Computed values

We ran PBEsol on orthorhombic B2 In1 N6 Sc3 (Amm2, No. 38) and found that its average DOS within approximately ±0.4 eV of the Fermi level is 0.106 states/eV per atom. We ran LDA on orthorhombic As1 P1 Ta2 (Imm2, No. 44) (Imm2 ordering, 33% unlike pairs) and found that its average DOS within approximately ±0.4 eV of the Fermi level is 0.211 states/eV per atom.